Sc$_2$Al$_3$ (space group Fdd2) by r2SCAN → formation energy -0.45 eV/atom
ScMgCu$_4$Ga$_2$ (space group P4/mmm) by r2SCAN → formation energy -0.25 eV/atom
Na3Ce2NpSe6 (space group C2/m) by r²SCAN+rVV10 → formation energy -1.88 eV/atom
La6Pt13Zn4 (space group Im-3m) by r2SCAN → formation energy -1.07 eV/atom
CoPd$_9$Cu$_2$ (space group P4/mmm) by r2SCAN → formation energy -0.04 eV/atom
Na$_2$Y$_2$HfSe$_6$ (space group C2/m) by r²SCAN+rVV10 → formation energy -1.85 eV/atom
SrCuAl$_3$ (space group I4mm) by r2SCAN → formation energy -0.30 eV/atom
vanadium (space group Pmma) by r2SCAN → formation energy 0.07 eV/atom